optB88-vdW//rev-vdW-DF2 gives SiH4 adsorbed on Ru/Si-terminated CsCl-type RuSi(110) precovered with 6.2 CO per nm² (surface cell area 0.97 nm²) (remark: the same calculation in rev-vdW-DF2 missed its lab check on clean surfaces; it may split as it lands) an adsorption energy (negative if bound) of -0.77 eV.
r²SCAN+rVV10//rev-vdW-DF2 gives SiH2I2 adsorbed on Si-terminated IrSi(011) (axes b < a < c) precovered with 2.5 CH2CHCH2 per nm² (surface cell area 1.57 nm²) (remark: the same calculation in rev-vdW-DF2 missed its lab check on clean surfaces; it may split as it lands) an adsorption energy (negative if bound) of -0.49 eV.
optB88-vdW//rev-vdW-DF2 predicts that Si$_3$H$_8$ on Si-terminated C54 TiSi$_2$(111) with a preadsorbed fluorine density of 13.2 × 10¹⁴ atoms/cm² (surface cell area 1.36 nm²) (remark: the same calculation in rev-vdW-DF2 missed its lab check on clean surfaces; the surface itself rearranges; the layer rearranges into a lower form than its reference; it may split as it lands; the layer has a lower arrangement that the search missed; the search may have missed a lower arrangement of the layer; may include a further rebuilding of the surface; the layer is metastable) has an adsorption energy (negative if bound) of -0.56 eV.
optB88-vdW//rev-vdW-DF2 gives Al(CH$_3$)$_3$ adsorbed on Al/Ni-terminated NiAl(110) precovered with 3.0 (EtCp) per nm² (surface cell area 1.64 nm²) (remark: the same calculation in rev-vdW-DF2 missed its lab check on clean surfaces; it may split as it lands) an adsorption energy (negative if bound) of -0.94 eV.